Computed values

SrLa3Ti4O12 [Pmm2], Cl substituting for O (site 2 of 6), 1 in 24 by r²SCAN → density of states within about 0.4 eV of the Fermi level 0.429 states/eV per atom
TiS [P-6m2], point defect Mn_Ti, substitution level 1/18 by HSE06 (remark: doubtful: it includes the strain energy of another functional's geometry) → substitution energy 2.22 eV
HgAgRbSe2 [C2/m] by SevenNet-0 (machine-learned potential) (remark: doubtful: it relaxed to a cell whose proportions differ from the given one's by over 8%) → formation energy -0.53 eV/atom
ordered Zr1.5Ti0.5V3Ir [R3m] by PBEsol → volume 15.7 Å³/atom
Rb2Cu2HfTe4 [C222], Bi substituting for Te, 1 in 16 by HSE06 → lattice constant a 6.282 Å, lattice constant b 14.96 Å, lattice constant c 6.281 Å, mean distance from the doped site to its 3 nearest neighbours 2.765 Å, change in volume per atom 0.256 %
Pd2ZrMg(110) slab [Fm-3m], slab thickness = 4.6 Å by r²SCAN → surface energy 1.39 J/m2
Sn3S5Se [P31m], two-dimensional (2D) nanosheet, 1L by HISS → calculated smallest direct gap 2.915 eV, hole mass (harmonic mean over directions) 0.448 m_e
CuIr8(110) slab [I4/mmm], slab thickness = 17.2 Å by HSE06 → density of states within about 0.2 eV of the Fermi level 0.773 states/eV per atom
Rh2AgSe4 [I41/amd] by r²SCAN+SOC → density of states within about 0.4 eV of the Fermi level 0.475 states/eV per atom
Pt7Rh2 [P-31m] by PBEsol → elastic constant C33 429.3 GPa, elastic constant C44 84.17 GPa, Poisson's ratio (Hill average) 0.360, longitudinal speed of sound in a polycrystal 4.557 km/s, transverse speed of sound in a polycrystal 2.129 km/s, elastic Debye temperature 291.4 K
Ag2AuPt(11-20) slab [P-6m2], slab thickness = 8.4 Å by LDA → work function 4.73 eV
Rh2CuAl8 [C2/m] by HISS → density of states within about 0.4 eV of the Fermi level 0.230 states/eV per atom